Simulation summary

gas-phase dissociative ionization e⁻ + V(OMe)2 → V(OMe)⁺ + OCH3 + 2 e⁻ | ωB97M-V//ωB97X-D3(BJ) (remark: not checked against measurements) | 0 K thermochemical threshold energy: 11.13 eV
gas-phase dissociative electron attachment e⁻ + SiCl(OEt) → SiCl⁻ + OEt | r2SCAN-D4//ωB97X-D3(BJ) (remark: not checked against measurements; a structure keeps a stray imaginary mode) | 0 K thermochemical threshold energy: 3.17 eV
dissociative attachment of a free electron to AuCl<sub>3</sub> (gas phase, products AuCl<sub>2</sub>⁻ and Cl) | PBE0-D3(BJ)//ωB97X-D3(BJ) (remark: not checked against measurements) | 0 K thermochemical threshold energy: -2.98 eV
dissociative electron ionisation of an isolated Ta(GeH<sub>3</sub>)Cl<sub>4</sub> molecule into TaCl<sub>4</sub>⁺, neutral GeH<sub>3</sub> and 2 outgoing electrons | ωB97M-V//ωB97X-D3(BJ) (remark: not checked against measurements) | 0 K thermochemical threshold energy: 8.95 eV
the gas-phase dissociative ionization e⁻ + GaMe2(NHMe) → GaMe2 + NHMe⁺ (rearranged) + 2 e⁻ | r2SCAN-D4//ωB97X-D3(BJ) (remark: not checked against measurements) | 0 K thermochemical threshold energy: 9.64 eV
gas-phase dissociative ionization e⁻ + Hf(NH2)(NMe2)3 → Hf(NMe2)3 + NH2⁺ + 2 e⁻ | B2GP-PLYP-D3(BJ)//ωB97X-D3(BJ) (remark: not checked against measurements) | 0 K thermochemical threshold energy: 15.71 eV
dissociative attachment of a free electron to FeF<sub>2</sub>(CO)<sub>3</sub> (gas phase, products FeF(CO)<sub>3</sub>⁻ and F) | B2GP-PLYP-D3(BJ)//ωB97X-D3(BJ) (remark: not checked against measurements) | 0 K thermochemical threshold energy: 1.88 eV
dissociative electron attachment to gas-phase AlHF yielding F⁻ and AlH | ωB97M-V//ωB97X-D3(BJ) (remark: not checked against measurements) | 0 K thermochemical threshold energy: 1.78 eV
dissociative attachment of a free electron to GeOBr<sub>2</sub> (gas phase, products GeOBr⁻ and Br) | r2SCAN-D4//ωB97X-D3(BJ) (remark: not checked against measurements) | 0 K thermochemical threshold energy: -0.64 eV
the gas-phase dissociative electron attachment e⁻ + OsS → Os + S⁻ | CCSD(T)//ωB97X-D3(BJ) (remark: not checked against measurements; includes a large, rough spin-orbit shift) | 0 K thermochemical threshold energy: 1.87 eV
the gas-phase dissociative ionization e⁻ + ZrCl4(PH3) → ZrCl3(PH3)⁺ + Cl + 2 e⁻ | PBE0-D3(BJ)//ωB97X-D3(BJ) (remark: not checked against measurements) | 0 K thermochemical threshold energy: 11.09 eV
gas-phase dissociative electron attachment e⁻ + BMe2F → BMeF⁻ + CH3 | CCSD(T)//ωB97X-D3(BJ) (remark: not checked against measurements) | 0 K thermochemical threshold energy: 4.08 eV
gas-phase dissociative ionization e⁻ + 1-C6H12 → CH3CH2CHCH2CHCH2 + H⁺ + 2 e⁻, parent molecule: 1-hexene | PBE0-D3(BJ)//ωB97X-D3(BJ) | 0 K thermochemical threshold energy: 17.67 eV
gas-phase dissociative ionization e⁻ + SiMe(SiH3) → SiMe + SiH3⁺ + 2 e⁻ | ωB97M-V//ωB97X-D3(BJ) (remark: not checked against measurements) | 0 K thermochemical threshold energy: 10.60 eV
SeO + O⁺ + 2e⁻ channel in the electron ionization of gas-phase SeO<sub>2</sub> | PBE0-D3(BJ)//ωB97X-D3(BJ) (remark: not checked against measurements) | 0 K thermochemical threshold energy: 17.72 eV
gas-phase ion-pair formation e⁻ + NHiPr → NiPr⁺ (rearranged) + H⁻ + e⁻, parent molecule: isopropylaminyl radical | B2GP-PLYP-D3(BJ)//ωB97X-D3(BJ) (remark: not checked against measurements) | 0 K thermochemical threshold energy: 9.45 eV
electron-impact ion-pair formation from gas-phase ZrF<sub>3</sub>(NH<sub>2</sub>) yielding ZrF<sub>3</sub>⁺ and NH<sub>2</sub>⁻ | PBE0-D3(BJ)//ωB97X-D3(BJ) (remark: not checked against measurements) | 0 K thermochemical threshold energy: 11.63 eV
gas-phase dissociative ionization e⁻ + GaH3(PMe3) → GaH3 + PMe3⁺ + 2 e⁻ | r2SCAN-D4//ωB97X-D3(BJ) (remark: not checked against measurements) | 0 K thermochemical threshold energy: 8.65 eV
dissociative electron ionisation of an isolated SiFI2 molecule giving neutral SiI2, F⁺ and 2 outgoing electrons | PBE0-D3(BJ)//ωB97X-D3(BJ) (remark: not checked against measurements) | 0 K thermochemical threshold energy: 22.11 eV
gas-phase dissociative electron attachment e⁻ + InMe2(NEt2) → InMe2 + NEt2⁻ | r2SCAN-D4//ωB97X-D3(BJ) (remark: not checked against measurements) | 0 K thermochemical threshold energy: 1.78 eV
Cl⁻ formation from gaseous RhCl(PF3) by electron-induced ion-pair dissociation, leaving Rh(PF3)⁺ | r2SCAN-D4//ωB97X-D3(BJ) (remark: not checked against measurements; a ground state's spin is unsure) | 0 K thermochemical threshold energy: 7.59 eV
MoFCl<sub>2</sub> + Cl⁺ + 2e⁻ channel in the electron ionization of gas-phase MoFCl<sub>3</sub> | r2SCAN-D4//ωB97X-D3(BJ) (remark: not checked against measurements) | 0 K thermochemical threshold energy: 16.65 eV
gas-phase dissociative electron attachment e⁻ + ZrEtCl2 → ZrCl2⁻ + C2H5 | PBE0-D3(BJ)//ωB97X-D3(BJ) (remark: not checked against measurements) | 0 K thermochemical threshold energy: 1.67 eV
gas-phase ion-pair formation e⁻ + TeCl(NMe2) → TeCl⁻ + NMe2⁺ + e⁻ | r2SCAN-D4//ωB97X-D3(BJ) (remark: not checked against measurements; a ground state's spin is unsure; the ion is taken intact, though it has a lower isomer) | 0 K thermochemical threshold energy: 8.16 eV
Cl⁻ + MoO⁺ ion-pair channel of gas-phase MoOCl under electron impact | r2SCAN-D4//ωB97X-D3(BJ) (remark: not checked against measurements; a ground state's spin is unsure) | 0 K thermochemical threshold energy: 8.82 eV
the gas-phase ion-pair formation e⁻ + GaCl2(SMe) → GaCl(SMe)⁺ + Cl⁻ + e⁻ | PBE0-D3(BJ)//ωB97X-D3(BJ) (remark: not checked against measurements) | 0 K thermochemical threshold energy: 8.04 eV
electron-induced heterolytic dissociation SnH<sub>2</sub>(AsH<sub>3</sub>) → SnH<sub>2</sub>⁻ + AsH<sub>3</sub>⁺ in the gas phase | ωB97M-V//ωB97X-D3(BJ) (remark: not checked against measurements) | 0 K thermochemical threshold energy: 9.03 eV
gas-phase dissociative electron attachment e⁻ + InMe2(NH2) → InMe(NH2)⁻ + CH3 | B2GP-PLYP-D3(BJ)//ωB97X-D3(BJ) (remark: not checked against measurements; a structure keeps a stray imaginary mode) | 0 K thermochemical threshold energy: 1.18 eV
CuO + O⁺ + 2e⁻ channel in the electron ionization of gas-phase CuO<sub>2</sub> | PBE0-D3(BJ)//ωB97X-D3(BJ) (remark: not checked against measurements; the double hybrid and the other functionals disagree; a ground state's spin is unsure) | 0 K thermochemical threshold energy: 16.56 eV
electron-impact ion-pair formation of Te⁺ and H⁻ from gas-phase TeH | PBE0-D3(BJ)//ωB97X-D3(BJ) (remark: not checked against measurements) | 0 K thermochemical threshold energy: 11.12 eV
the gas-phase dissociative electron attachment e⁻ + AsEt3 → AsEt2 + C2H5⁻ | CCSD(T)//ωB97X-D3(BJ) (remark: not checked against measurements) | 0 K thermochemical threshold energy: 2.89 eV
gas-phase dissociative electron attachment e⁻ + Ge(OEt)2 → Ge(OEt) + OEt⁻ | r2SCAN-D4//ωB97X-D3(BJ) (remark: not checked against measurements) | 0 K thermochemical threshold energy: 2.26 eV